Sc-doped wurtzite GaN with Sc on 58.3% of cation sites, cell and ions relaxed to zero stress, single Sc₂₈Ga₂₀N₄₈ SQS cell by LDA (remark: not checked against measurements) -> static permittivity perpendicular to c (at fixed strain) 12.12, static permittivity along c (at fixed strain) 25.57
Mg-doped wurtzite ZnO with Mg on 33.3% of cation sites, (0001) film, εxx = εyy = 0%, single SQS cell (Zn₃₂Mg₁₆O₄₈) by r2SCAN+rVV10 (remark: not checked against measurements) -> lattice constant a 3.239 Å, lattice constant c 5.158 Å